Relaxed structures from a DFT study of Cl at the (21-31) twin boundary in hcp Ru

They can include metastable forms and reference structures, such as a clean host or a free molecule. Learned potentials proposed many of the starting structures, and made any amorphous part.

A slab (ClRu167, net moment 7.4 μB), relaxed in r2SCAN with the first 24 atoms held:
168
Lattice="8.6692 6.1701 0 -6.474 6.1701 0 0 0 36.56" pbc="T T F"
Ru -3.426 5.297 16.71
Ru 1.621 5.297 16.71
Ru 6.669 5.297 16.71
Ru -2.357 2.965 16.772
Ru 2.691 2.965 16.772
Ru 1.265 9.135 16.772
Ru 0.242 3.263 17.549
Ru -1.184 9.433 17.549
Ru 3.864 9.433 17.549
Ru -5.107 6.9 17.895
Ru -0.059 6.9 17.895
Ru 4.989 6.9 17.895
Ru -2.416 6.271 18.692
Ru 2.632 6.271 18.692
Ru 7.679 6.271 18.692
Ru -1.924 2.556 19.03
Ru 3.123 2.556 19.03
Ru 1.697 8.726 19.03
Ru -0.541 4.71 19.712
Ru 4.506 4.71 19.712
Ru 3.08 10.88 19.712
Ru 0.541 2.297 19.809
Ru -0.885 8.467 19.809
Ru 4.162 8.467 19.809
Ru -5.607 5.982 6.497
Ru -0.559 5.982 6.497
Ru 4.488 5.982 6.497
Ru 0.575 3.576 6.624
Ru -0.851 9.746 6.624
Ru 4.197 9.746 6.624
Ru -1.929 3.941 7.256
Ru 3.119 3.941 7.256
Ru 1.692 10.111 7.256
Ru -0.891 1.531 7.42
Ru -2.317 7.701 7.42
Ru 2.73 7.701 7.42
Ru 1.646 1.753 8.11
Ru 0.22 7.923 8.11
Ru 5.268 7.923 8.11
Ru -3.785 5.565 8.199
Ru 1.263 5.565 8.199
Ru 6.31 5.565 8.199
Ru -1.263 5.819 8.944
Ru 3.785 5.819 8.944
Ru 2.359 11.989 8.944
Ru -0.165 3.411 9.081
Ru -1.591 9.581 9.081
Ru 3.457 9.581 9.081
Ru -2.7 3.725 9.815
Ru 2.348 3.725 9.815
Ru 0.921 9.895 9.815
Ru -3.04 7.487 9.979
Ru 2.008 7.487 9.979
Ru 7.055 7.487 9.979
Ru 0.909 1.616 10.702
Ru -0.517 7.786 10.702
Ru 4.531 7.786 10.702
Ru -4.491 5.386 10.828
Ru 0.557 5.386 10.828
Ru 5.604 5.386 10.828
Ru -1.967 5.671 11.559
Ru 3.081 5.671 11.559
Ru 1.655 11.841 11.559
Ru -0.89 3.261 11.707
Ru 4.158 3.261 11.707
Ru 2.732 9.431 11.707
Ru -3.419 3.569 12.402
Ru 1.629 3.568 12.402
Ru 0.202 9.739 12.402
Ru -3.765 7.316 12.572
Ru 1.283 7.316 12.572
Ru 6.331 7.316 12.572
Ru 0.184 1.429 13.315
Ru -1.242 7.599 13.315
Ru 3.806 7.599 13.315
Ru -5.232 5.206 13.444
Ru -0.184 5.205 13.444
Ru 4.863 5.205 13.444
Ru -2.7 5.505 14.168
Ru 2.348 5.505 14.168
Ru 7.395 5.505 14.168
Ru -1.617 3.084 14.281
Ru 3.431 3.084 14.281
Ru 2.004 9.254 14.281
Ru 0.882 3.382 14.972
Ru -0.545 9.553 14.972
Ru 4.503 9.552 14.972
Ru -4.456 7.173 15.223
Ru 0.592 7.173 15.223
Ru 5.639 7.173 15.223
Ru -0.496 1.285 15.956
Ru -0.884 5.07 16.049
Ru 4.163 5.07 16.049
Ru -1.922 7.455 15.957
Ru 3.125 7.455 15.956
Ru 2.737 11.24 16.049
Ru -3.024 4.407 20.519
Ru 2.024 4.406 20.521
Ru 0.597 10.577 20.518
Ru -4.125 6.787 20.627
Ru 0.923 6.786 20.631
Ru 5.97 6.785 20.626
Ru -0.169 0.354 21.376
Ru -1.595 6.525 21.378
Ru 3.452 6.525 21.376
Ru 3.794 2.747 21.594
Ru -1.252 2.75 21.597
Ru 2.367 8.918 21.593
Ru 1.267 2.455 22.277
Ru -0.159 8.624 22.278
Ru 4.886 8.623 22.276
Ru -4.87 4.861 22.373
Ru 0.179 4.86 22.375
Ru 5.224 4.862 22.368
Ru -2.346 4.568 23.113
Ru 2.699 4.564 23.116
Ru 1.275 10.737 23.108
Ru -3.41 6.97 23.26
Ru 1.635 6.967 23.26
Ru 6.685 6.969 23.262
Ru 0.539 0.505 23.979
Ru -0.885 6.672 23.985
Ru 4.158 6.673 23.978
Ru -0.541 2.927 24.139
Ru 3.084 9.095 24.148
Ru -1.964 9.094 24.151
Ru 1.987 2.627 24.861
Ru 0.565 8.791 24.859
Ru 5.61 8.794 24.861
Ru -4.139 5.029 24.99
Ru 0.915 5.033 25.022
Ru 5.959 5.031 24.988
Ru -1.612 4.739 25.728
Ru 3.433 4.742 25.739
Ru 2.012 10.909 25.726
Ru -2.681 7.146 25.862
Ru 2.373 7.135 25.875
Ru 7.414 7.145 25.866
Ru -5.197 6.846 26.585
Ru 4.894 6.845 26.562
Ru -0.165 6.854 26.602
Ru 0.182 3.082 26.749
Ru -1.248 9.257 26.746
Ru 3.787 9.241 26.756
Ru -2.34 2.778 27.474
Ru 2.705 2.778 27.478
Ru 1.276 8.942 27.474
Ru -3.418 5.171 27.607
Ru 1.618 5.176 27.621
Ru 6.669 5.192 27.598
Ru 4.145 4.908 28.341
Ru 2.704 11.107 28.345
Ru -0.88 4.904 28.356
Ru -1.969 7.291 28.444
Ru 3.103 7.271 28.436
Ru -0.493 1.156 28.47
Ru -4.469 6.993 29.126
Ru 0.559 7.079 29.118
Ru 5.601 7.051 29.116
Ru 0.925 3.255 29.32
Ru -0.506 9.504 29.299
Ru 4.554 9.456 29.292
Ru 3.54 2.923 29.915
Ru 2.009 9.132 29.915
Ru -1.67 2.919 29.955
Ru -2.703 5.336 30.063
Ru 7.355 5.365 30.06
Cl 1.857 3.255 31.534

A slab (ClRu167, net moment 7.2 μB), relaxed in r2SCAN with the first 24 atoms held:
168
Lattice="8.6692 6.1701 0 -6.474 6.1701 0 0 0 36.56" pbc="T T F"
Ru -3.426 5.297 16.71
Ru 1.621 5.297 16.71
Ru 6.669 5.297 16.71
Ru -2.357 2.965 16.772
Ru 2.691 2.965 16.772
Ru 1.265 9.135 16.772
Ru 0.242 3.263 17.549
Ru -1.184 9.433 17.549
Ru 3.864 9.433 17.549
Ru -5.107 6.9 17.895
Ru -0.059 6.9 17.895
Ru 4.989 6.9 17.895
Ru -2.416 6.271 18.692
Ru 2.632 6.271 18.692
Ru 7.679 6.271 18.692
Ru -1.924 2.556 19.03
Ru 3.123 2.556 19.03
Ru 1.697 8.726 19.03
Ru -0.541 4.71 19.712
Ru 4.506 4.71 19.712
Ru 3.08 10.88 19.712
Ru 0.541 2.297 19.809
Ru -0.885 8.467 19.809
Ru 4.162 8.467 19.809
Cl -1.762 5.852 5.752
Ru -5.603 5.989 6.501
Ru 4.451 5.995 6.499
Ru -0.834 9.77 6.635
Ru 4.129 9.751 6.614
Ru 0.627 3.533 6.661
Ru -1.94 3.916 7.237
Ru 3.119 3.951 7.263
Ru 1.674 10.106 7.265
Ru -0.894 1.514 7.436
Ru -2.316 7.658 7.372
Ru 2.724 7.702 7.441
Ru 1.624 1.764 8.111
Ru 0.225 7.9 8.131
Ru 5.289 7.96 8.086
Ru 1.272 5.544 8.216
Ru -3.808 5.561 8.249
Ru 6.297 5.576 8.204
Ru -1.26 5.814 8.971
Ru 3.79 5.821 8.96
Ru 2.35 11.991 8.956
Ru -0.172 3.428 9.094
Ru -1.599 9.568 9.076
Ru 3.452 9.588 9.087
Ru -2.695 3.721 9.807
Ru 2.353 3.726 9.814
Ru 0.912 9.878 9.803
Ru -3.045 7.496 9.954
Ru 2.014 7.483 10
Ru 7.06 7.485 9.984
Ru 0.907 1.615 10.701
Ru -0.509 7.781 10.689
Ru 4.531 7.785 10.699
Ru -4.489 5.383 10.825
Ru 0.563 5.387 10.824
Ru 5.61 5.38 10.83
Ru -1.962 5.675 11.528
Ru 3.085 5.67 11.563
Ru 1.654 11.838 11.562
Ru -0.889 3.262 11.711
Ru 4.164 3.257 11.706
Ru 2.731 9.429 11.707
Ru -3.421 3.571 12.406
Ru 1.63 3.568 12.404
Ru 0.204 9.739 12.409
Ru -3.762 7.313 12.568
Ru 1.282 7.315 12.576
Ru 6.331 7.315 12.573
Ru 0.185 1.43 13.318
Ru -1.244 7.6 13.318
Ru 3.808 7.6 13.314
Ru -5.231 5.207 13.446
Ru -0.187 5.204 13.441
Ru 4.864 5.206 13.447
Ru -2.7 5.503 14.163
Ru 2.347 5.503 14.17
Ru 7.395 5.502 14.167
Ru -1.618 3.086 14.281
Ru 3.432 3.084 14.28
Ru 2.006 9.254 14.284
Ru 0.881 3.381 14.971
Ru -0.545 9.551 14.971
Ru 4.504 9.552 14.97
Ru -4.456 7.172 15.222
Ru 0.592 7.173 15.226
Ru 5.639 7.173 15.223
Ru -0.495 1.285 15.956
Ru -0.884 5.07 16.046
Ru 4.163 5.069 16.05
Ru -1.922 7.455 15.952
Ru 3.126 7.455 15.956
Ru 2.738 11.24 16.051
Ru -3.024 4.407 20.519
Ru 2.024 4.407 20.518
Ru 0.597 10.577 20.519
Ru -4.125 6.786 20.627
Ru 0.923 6.786 20.627
Ru 5.97 6.786 20.627
Ru -0.169 0.355 21.377
Ru -1.596 6.526 21.377
Ru 3.452 6.526 21.377
Ru -1.253 2.749 21.593
Ru 3.795 2.749 21.593
Ru 2.368 8.919 21.593
Ru 1.266 2.454 22.278
Ru -0.16 8.624 22.278
Ru 4.887 8.624 22.278
Ru -4.869 4.862 22.37
Ru 0.179 4.862 22.37
Ru 5.226 4.862 22.37
Ru -2.346 4.566 23.112
Ru 2.702 4.566 23.112
Ru 1.276 10.736 23.111
Ru -3.411 6.968 23.261
Ru 1.637 6.968 23.261
Ru 6.685 6.968 23.261
Ru 0.539 0.504 23.982
Ru -0.888 6.674 23.982
Ru 4.16 6.674 23.982
Ru -0.538 2.925 24.153
Ru -1.965 9.095 24.152
Ru 3.083 9.095 24.152
Ru 1.99 2.623 24.86
Ru 0.563 8.793 24.86
Ru 5.611 8.793 24.86
Ru -4.138 5.031 24.992
Ru 0.91 5.031 24.991
Ru 5.958 5.031 24.991
Ru -1.613 4.742 25.731
Ru 3.435 4.742 25.731
Ru 2.008 10.912 25.731
Ru -2.683 7.146 25.862
Ru 2.365 7.146 25.862
Ru 7.413 7.146 25.862
Ru -5.206 6.845 26.582
Ru -0.158 6.845 26.582
Ru 4.89 6.845 26.582
Ru 0.179 3.086 26.747
Ru -1.247 9.256 26.747
Ru 3.801 9.256 26.747
Ru -2.333 2.772 27.479
Ru 2.715 2.772 27.479
Ru 1.288 8.942 27.479
Ru -3.43 5.179 27.616
Ru 1.618 5.179 27.615
Ru 6.666 5.179 27.616
Ru -0.52 1.114 28.449
Ru -0.904 4.925 28.359
Ru 4.144 4.925 28.359
Ru -1.947 7.284 28.449
Ru 3.101 7.284 28.45
Ru 2.718 11.095 28.359
Ru -4.483 7.059 29.141
Ru 0.564 7.058 29.141
Ru 5.612 7.059 29.141
Ru 0.95 3.299 29.303
Ru -0.476 9.469 29.302
Ru 4.572 9.469 29.302
Ru -1.595 2.935 29.937
Ru 3.453 2.935 29.937
Ru 2.026 9.105 29.937
Ru -2.725 5.342 30.063
Ru 2.322 5.341 30.063
Ru 7.37 5.342 30.063

A slab (ClRu168, net moment 1.3 μB), relaxed in r2SCAN with the first 24 atoms held:
169
Lattice="8.6692 6.1701 0 -6.474 6.1701 0 0 0 36.56" pbc="T T F"
Ru -3.426 5.297 16.71
Ru 1.621 5.297 16.71
Ru 6.669 5.297 16.71
Ru -2.357 2.965 16.772
Ru 2.691 2.965 16.772
Ru 1.265 9.135 16.772
Ru 0.242 3.263 17.549
Ru -1.184 9.433 17.549
Ru 3.864 9.433 17.549
Ru -5.107 6.9 17.895
Ru -0.059 6.9 17.895
Ru 4.989 6.9 17.895
Ru -2.416 6.271 18.692
Ru 2.632 6.271 18.692
Ru 7.679 6.271 18.692
Ru -1.924 2.556 19.03
Ru 3.123 2.556 19.03
Ru 1.697 8.726 19.03
Ru -0.541 4.71 19.712
Ru 4.506 4.71 19.712
Ru 3.08 10.88 19.712
Ru 0.541 2.297 19.809
Ru -0.885 8.467 19.809
Ru 4.162 8.467 19.809
Ru -5.609 5.988 6.495
Ru -0.56 5.984 6.496
Ru 4.49 5.985 6.495
Ru 0.568 3.568 6.617
Ru -0.846 9.749 6.623
Ru 4.199 9.741 6.618
Ru -1.928 3.945 7.256
Ru 3.121 3.942 7.257
Ru 1.694 10.115 7.255
Ru -0.901 1.529 7.425
Ru -2.319 7.7 7.419
Ru 2.723 7.699 7.423
Ru 1.646 1.754 8.111
Ru 0.218 7.919 8.11
Ru 5.265 7.921 8.115
Ru -3.785 5.567 8.197
Ru 1.265 5.563 8.197
Ru 6.312 5.565 8.199
Ru -1.263 5.82 8.944
Ru 3.785 5.819 8.943
Ru 2.359 11.989 8.944
Ru -0.166 3.413 9.081
Ru -1.591 9.58 9.082
Ru 3.456 9.583 9.082
Ru -2.703 3.725 9.814
Ru 2.346 3.725 9.814
Ru 0.92 9.895 9.815
Ru -3.04 7.487 9.978
Ru 2.008 7.486 9.977
Ru 7.056 7.487 9.979
Ru 0.91 1.617 10.702
Ru -0.517 7.786 10.703
Ru 4.53 7.786 10.702
Ru -4.491 5.386 10.828
Ru 0.556 5.385 10.828
Ru 5.604 5.386 10.828
Ru -1.967 5.672 11.559
Ru 3.081 5.671 11.559
Ru 1.655 11.841 11.559
Ru -0.89 3.261 11.706
Ru 4.158 3.261 11.706
Ru 2.732 9.43 11.706
Ru -3.419 3.569 12.402
Ru 1.629 3.568 12.402
Ru 0.203 9.738 12.402
Ru -3.765 7.316 12.571
Ru 1.283 7.316 12.572
Ru 6.33 7.316 12.572
Ru 0.184 1.429 13.315
Ru -1.242 7.599 13.315
Ru 3.805 7.599 13.315
Ru -5.232 5.206 13.444
Ru -0.184 5.205 13.444
Ru 4.863 5.206 13.444
Ru -2.7 5.505 14.167
Ru 2.348 5.504 14.168
Ru 7.395 5.505 14.168
Ru -1.617 3.085 14.281
Ru 3.431 3.084 14.281
Ru 2.005 9.255 14.281
Ru 0.882 3.383 14.972
Ru -0.545 9.553 14.972
Ru 4.503 9.553 14.971
Ru -4.456 7.173 15.223
Ru 0.591 7.173 15.223
Ru 5.639 7.173 15.223
Ru -0.496 1.285 15.956
Ru -0.885 5.07 16.049
Ru 4.163 5.07 16.049
Ru -1.922 7.455 15.956
Ru 3.125 7.455 15.956
Ru 2.737 11.24 16.049
Ru -3.024 4.407 20.519
Ru 2.024 4.407 20.518
Ru 0.597 10.577 20.518
Ru -4.125 6.786 20.626
Ru 0.923 6.785 20.627
Ru 5.971 6.785 20.627
Ru -0.169 0.356 21.378
Ru -1.596 6.525 21.376
Ru 3.453 6.526 21.382
Ru -1.253 2.749 21.593
Ru 3.795 2.75 21.593
Ru 2.368 8.921 21.593
Ru 1.266 2.454 22.278
Ru -0.16 8.624 22.278
Ru 4.888 8.625 22.279
Ru -4.868 4.863 22.371
Ru 0.179 4.862 22.37
Ru 5.227 4.861 22.37
Ru -2.345 4.565 23.113
Ru 2.703 4.567 23.112
Ru 1.276 10.737 23.11
Ru -3.411 6.968 23.26
Ru 1.637 6.968 23.262
Ru 6.683 6.969 23.261
Ru 0.537 0.504 23.981
Ru -0.888 6.675 23.98
Ru 4.16 6.674 23.974
Ru -0.538 2.924 24.153
Ru -1.965 9.097 24.151
Ru 3.086 9.095 24.151
Ru 1.99 2.624 24.86
Ru 0.563 8.793 24.861
Ru 5.611 8.789 24.866
Ru -4.136 5.03 24.989
Ru 0.91 5.032 24.99
Ru 5.957 5.033 24.995
Ru -1.61 4.738 25.735
Ru 3.435 4.743 25.731
Ru 2.007 10.912 25.728
Ru -2.678 7.145 25.858
Ru 2.375 7.148 25.863
Ru 7.409 7.147 25.869
Ru -5.201 6.843 26.578
Ru 4.898 6.841 26.603
Ru -0.152 6.853 26.573
Ru -1.25 9.261 26.748
Ru 0.176 3.085 26.751
Ru 3.799 9.259 26.75
Ru -2.333 2.763 27.492
Ru 2.715 2.772 27.476
Ru 1.285 8.942 27.471
Ru -3.416 5.175 27.608
Ru 1.615 5.18 27.613
Ru 6.663 5.181 27.633
Ru 2.731 11.092 28.331
Ru -0.509 1.099 28.426
Ru -0.897 4.919 28.373
Ru 4.134 4.919 28.362
Ru -1.941 7.279 28.442
Ru 3.096 7.289 28.45
Ru -4.487 7.055 29.13
Ru 0.567 7.058 29.138
Ru 5.589 7.054 29.161
Ru 0.951 3.299 29.303
Ru -0.491 9.45 29.296
Ru 4.556 9.499 29.3
Ru 3.447 2.919 29.943
Ru 1.999 9.136 29.935
Ru -1.575 2.936 29.955
Ru 2.312 5.344 30.066
Ru -2.733 5.357 30.059
Ru 0.968 11.451 30.092
Cl 6.591 7.104 31.45

A slab (ClRu167, net moment 1 μB), relaxed in r2SCAN with the first 24 atoms held:
168
Lattice="8.6692 6.1701 0 -6.474 6.1701 0 0 0 36.56" pbc="T T F"
Ru -3.426 5.297 16.71
Ru 1.621 5.297 16.71
Ru 6.669 5.297 16.71
Ru -2.357 2.965 16.772
Ru 2.691 2.965 16.772
Ru 1.265 9.135 16.772
Ru 0.242 3.263 17.549
Ru -1.184 9.433 17.549
Ru 3.864 9.433 17.549
Ru -5.107 6.9 17.895
Ru -0.059 6.9 17.895
Ru 4.989 6.9 17.895
Ru -2.416 6.271 18.692
Ru 2.632 6.271 18.692
Ru 7.679 6.271 18.692
Ru -1.924 2.556 19.03
Ru 3.123 2.556 19.03
Ru 1.697 8.726 19.03
Ru -0.541 4.71 19.712
Ru 4.506 4.71 19.712
Ru 3.08 10.88 19.712
Ru 0.541 2.297 19.809
Ru -0.885 8.467 19.809
Ru 4.162 8.467 19.809
Ru -5.609 5.988 6.495
Ru -0.56 5.984 6.497
Ru 4.49 5.985 6.495
Ru 0.568 3.568 6.618
Ru -0.846 9.749 6.623
Ru 4.199 9.741 6.618
Ru -1.928 3.945 7.256
Ru 3.121 3.941 7.257
Ru 1.694 10.115 7.255
Ru -0.901 1.529 7.425
Ru -2.318 7.7 7.42
Ru 2.723 7.699 7.423
Ru 1.646 1.754 8.111
Ru 0.218 7.92 8.11
Ru 5.265 7.921 8.115
Ru -3.785 5.567 8.197
Ru 1.265 5.563 8.197
Ru 6.312 5.565 8.199
Ru -1.262 5.82 8.944
Ru 3.785 5.819 8.943
Ru 2.359 11.989 8.944
Ru -0.166 3.413 9.081
Ru -1.591 9.58 9.082
Ru 3.456 9.583 9.082
Ru -2.702 3.725 9.814
Ru 2.347 3.725 9.814
Ru 0.921 9.895 9.815
Ru -3.04 7.487 9.978
Ru 2.008 7.486 9.977
Ru 7.056 7.487 9.979
Ru 0.91 1.617 10.702
Ru -0.517 7.786 10.703
Ru 4.53 7.786 10.702
Ru -4.491 5.386 10.828
Ru 0.556 5.385 10.828
Ru 5.604 5.386 10.828
Ru -1.967 5.672 11.559
Ru 3.081 5.671 11.559
Ru 1.655 11.841 11.559
Ru -0.889 3.261 11.706
Ru 4.158 3.261 11.706
Ru 2.732 9.43 11.706
Ru -3.419 3.569 12.402
Ru 1.629 3.568 12.402
Ru 0.203 9.738 12.402
Ru -3.765 7.316 12.571
Ru 1.283 7.316 12.572
Ru 6.33 7.316 12.572
Ru 0.184 1.43 13.315
Ru -1.242 7.599 13.315
Ru 3.806 7.599 13.315
Ru -5.232 5.206 13.444
Ru -0.184 5.205 13.444
Ru 4.863 5.206 13.444
Ru -2.7 5.505 14.167
Ru 2.348 5.504 14.168
Ru 7.395 5.505 14.168
Ru -1.617 3.085 14.281
Ru 3.431 3.084 14.281
Ru 2.005 9.254 14.281
Ru 0.882 3.383 14.972
Ru -0.545 9.553 14.972
Ru 4.503 9.553 14.972
Ru -4.456 7.173 15.223
Ru 0.592 7.173 15.223
Ru 5.639 7.173 15.223
Ru -0.496 1.285 15.956
Ru -0.884 5.07 16.049
Ru 4.163 5.07 16.049
Ru -1.922 7.455 15.957
Ru 3.125 7.455 15.956
Ru 2.738 11.24 16.049
Ru -3.024 4.407 20.519
Ru 2.024 4.406 20.521
Ru 0.597 10.577 20.518
Ru -4.125 6.787 20.627
Ru 0.923 6.786 20.63
Ru 5.97 6.785 20.627
Ru -0.169 0.355 21.376
Ru -1.595 6.525 21.378
Ru 3.452 6.525 21.376
Ru 3.794 2.748 21.594
Ru -1.252 2.751 21.597
Ru 2.367 8.918 21.593
Ru 1.268 2.455 22.277
Ru -0.159 8.624 22.278
Ru 4.887 8.624 22.276
Ru -4.87 4.861 22.373
Ru 0.179 4.86 22.375
Ru 5.225 4.862 22.367
Ru -2.346 4.568 23.113
Ru 2.699 4.564 23.116
Ru 1.275 10.737 23.108
Ru -3.41 6.97 23.261
Ru 1.635 6.968 23.26
Ru 6.685 6.969 23.262
Ru 0.538 0.505 23.98
Ru -0.885 6.673 23.985
Ru 4.159 6.673 23.978
Ru -0.542 2.927 24.139
Ru 3.084 9.095 24.148
Ru -1.964 9.094 24.152
Ru 1.987 2.627 24.861
Ru 0.565 8.792 24.859
Ru 5.611 8.794 24.862
Ru -4.139 5.029 24.99
Ru 0.914 5.034 25.022
Ru 5.959 5.031 24.989
Ru -1.612 4.74 25.728
Ru 3.432 4.742 25.739
Ru 2.013 10.909 25.726
Ru -2.68 7.146 25.862
Ru 2.373 7.135 25.873
Ru 7.414 7.146 25.867
Ru -5.196 6.847 26.583
Ru 4.894 6.845 26.564
Ru -0.165 6.854 26.604
Ru 0.181 3.084 26.748
Ru -1.248 9.257 26.746
Ru 3.787 9.242 26.755
Ru -2.34 2.779 27.475
Ru 2.705 2.778 27.477
Ru 1.278 8.943 27.473
Ru -3.417 5.173 27.607
Ru 1.618 5.176 27.622
Ru 6.667 5.192 27.6
Ru 4.149 4.904 28.341
Ru 2.704 11.109 28.345
Ru -0.879 4.905 28.36
Ru -1.968 7.29 28.448
Ru 3.1 7.266 28.435
Ru -0.491 1.158 28.468
Ru -4.469 6.993 29.127
Ru 0.563 7.079 29.118
Ru 5.59 7.053 29.112
Ru 0.926 3.254 29.319
Ru -0.504 9.501 29.299
Ru 4.553 9.46 29.293
Ru 3.538 2.926 29.915
Ru 2.016 9.137 29.915
Ru -1.674 2.914 29.961
Ru -2.707 5.336 30.061
Ru 7.357 5.368 30.06
Cl 1.858 3.263 31.532

A slab (ClRu167, net moment 0.5 μB), relaxed in r2SCAN with the first 24 atoms held:
168
Lattice="8.6692 6.1701 0 -6.474 6.1701 0 0 0 36.56" pbc="T T F"
Ru -3.426 5.297 16.71
Ru 1.621 5.297 16.71
Ru 6.669 5.297 16.71
Ru -2.357 2.965 16.772
Ru 2.691 2.965 16.772
Ru 1.265 9.135 16.772
Ru 0.242 3.263 17.549
Ru -1.184 9.433 17.549
Ru 3.864 9.433 17.549
Ru -5.107 6.9 17.895
Ru -0.059 6.9 17.895
Ru 4.989 6.9 17.895
Ru -2.416 6.271 18.692
Ru 2.632 6.271 18.692
Ru 7.679 6.271 18.692
Ru -1.924 2.556 19.03
Ru 3.123 2.556 19.03
Ru 1.697 8.726 19.03
Ru -0.541 4.71 19.712
Ru 4.506 4.71 19.712
Ru 3.08 10.88 19.712
Ru 0.541 2.297 19.809
Ru -0.885 8.467 19.809
Ru 4.162 8.467 19.809
Cl -1.771 5.86 5.753
Ru -5.61 5.991 6.501
Ru 4.46 5.997 6.499
Ru 4.127 9.74 6.606
Ru -0.829 9.779 6.633
Ru 0.614 3.54 6.662
Ru -1.944 3.92 7.237
Ru 3.122 3.946 7.264
Ru 1.675 10.109 7.263
Ru -0.896 1.517 7.436
Ru -2.316 7.66 7.367
Ru 2.713 7.699 7.446
Ru 1.625 1.769 8.107
Ru 0.222 7.898 8.132
Ru 5.288 7.962 8.091
Ru 1.275 5.54 8.215
Ru -3.809 5.564 8.247
Ru 6.299 5.578 8.205
Ru -1.26 5.817 8.97
Ru 3.79 5.82 8.957
Ru 2.349 11.993 8.957
Ru -0.176 3.429 9.094
Ru -1.598 9.57 9.076
Ru 3.451 9.591 9.086
Ru -2.698 3.723 9.806
Ru 2.353 3.727 9.815
Ru 0.911 9.879 9.802
Ru -3.046 7.497 9.951
Ru 2.014 7.482 9.997
Ru 7.06 7.489 9.985
Ru 0.907 1.617 10.7
Ru -0.51 7.782 10.689
Ru 4.53 7.786 10.698
Ru -4.491 5.384 10.825
Ru 0.562 5.386 10.825
Ru 5.61 5.381 10.829
Ru -1.962 5.677 11.527
Ru 3.085 5.67 11.563
Ru 1.654 11.839 11.561
Ru -0.89 3.263 11.711
Ru 4.163 3.258 11.705
Ru 2.731 9.43 11.705
Ru -3.422 3.572 12.406
Ru 1.63 3.568 12.403
Ru 0.204 9.74 12.409
Ru -3.762 7.314 12.567
Ru 1.281 7.316 12.577
Ru 6.33 7.316 12.572
Ru 0.185 1.431 13.317
Ru -1.244 7.6 13.317
Ru 3.807 7.6 13.314
Ru -5.232 5.208 13.445
Ru -0.188 5.205 13.44
Ru 4.863 5.207 13.447
Ru -2.7 5.504 14.162
Ru 2.347 5.504 14.17
Ru 7.395 5.503 14.166
Ru -1.618 3.086 14.281
Ru 3.431 3.085 14.28
Ru 2.006 9.255 14.283
Ru 0.881 3.382 14.971
Ru -0.545 9.551 14.971
Ru 4.504 9.553 14.97
Ru -4.456 7.173 15.222
Ru 0.592 7.173 15.225
Ru 5.639 7.173 15.223
Ru -0.495 1.286 15.956
Ru -0.884 5.07 16.046
Ru 4.163 5.069 16.049
Ru -1.922 7.456 15.952
Ru 3.126 7.455 15.955
Ru 2.737 11.24 16.05
Ru -3.024 4.407 20.519
Ru 2.024 4.407 20.519
Ru 0.597 10.577 20.519
Ru -4.125 6.786 20.627
Ru 0.923 6.786 20.627
Ru 5.971 6.786 20.627
Ru -0.169 0.356 21.378
Ru -1.596 6.526 21.377
Ru 3.452 6.526 21.378
Ru -1.253 2.749 21.593
Ru 3.795 2.749 21.593
Ru 2.368 8.919 21.593
Ru 1.266 2.454 22.278
Ru -0.16 8.624 22.278
Ru 4.888 8.624 22.278
Ru -4.869 4.862 22.37
Ru 0.179 4.862 22.37
Ru 5.226 4.863 22.37
Ru -2.346 4.566 23.111
Ru 2.702 4.566 23.112
Ru 1.276 10.736 23.112
Ru -3.411 6.968 23.261
Ru 1.637 6.968 23.261
Ru 6.684 6.968 23.261
Ru 0.539 0.504 23.981
Ru -0.888 6.674 23.981
Ru 4.16 6.674 23.982
Ru -0.538 2.925 24.153
Ru -1.964 9.096 24.152
Ru 3.083 9.095 24.153
Ru 1.99 2.623 24.861
Ru 0.564 8.793 24.861
Ru 5.611 8.793 24.86
Ru -4.138 5.031 24.991
Ru 0.91 5.031 24.991
Ru 5.958 5.031 24.991
Ru -1.613 4.742 25.731
Ru 3.435 4.742 25.731
Ru 2.008 10.912 25.73
Ru -2.683 7.146 25.862
Ru 2.366 7.146 25.863
Ru 7.413 7.145 25.861
Ru -5.206 6.844 26.583
Ru -0.158 6.845 26.582
Ru 4.89 6.846 26.582
Ru 0.179 3.086 26.747
Ru -1.249 9.256 26.748
Ru 3.8 9.256 26.748
Ru -2.333 2.771 27.479
Ru 2.714 2.773 27.479
Ru 1.287 8.943 27.479
Ru -3.43 5.179 27.616
Ru 1.618 5.179 27.615
Ru 6.666 5.18 27.615
Ru -0.522 1.111 28.449
Ru -0.902 4.924 28.359
Ru 4.144 4.926 28.36
Ru -1.949 7.282 28.445
Ru 3.101 7.285 28.448
Ru 2.72 11.092 28.361
Ru -4.49 7.056 29.139
Ru 0.555 7.056 29.137
Ru 5.611 7.057 29.143
Ru 0.953 3.303 29.304
Ru -0.474 9.473 29.302
Ru 4.575 9.469 29.301
Ru -1.589 2.937 29.938
Ru 3.455 2.93 29.943
Ru 2.02 9.097 29.943
Ru -2.723 5.345 30.065
Ru 2.321 5.348 30.065
Ru 7.369 5.344 30.064
